DFT results

When planar-constrained hexagonal h-GaN with 4.17% of the cations replaced by Be and 4.17% by Sn (zero stress, one Ga44Be2Sn2N48 special quasirandom structure (SQS)) is calculated with r2SCAN+rVV10, the effective coordination of N atoms is 3.4 and the average first-shell bond length of N is 1.921 angstrom.
When planar-constrained hexagonal h-GaN with 16.7% of the cations replaced by Zn and 16.7% by Zr (-2% biaxial strain relative to the wurtzite phase's (0001) plane, one Ga32Zn8Zr8N48 SQS cell) is calculated with r2SCAN+rVV10, the effective coordination of N atoms is 3.1 and the average first-shell bond length of N is 1.872 angstrom.
When planar-constrained hexagonal h-AlN with 16.7% of the cations replaced by Mg and 16.7% by Zr (-3% biaxial strain relative to the wurtzite phase's (0001) plane, one Al32Mg8Zr8N48 SQS cell) is calculated with r2SCAN+rVV10, the effective coordination of N atoms is 3.2 and the average first-shell bond length of N is 1.830 angstrom.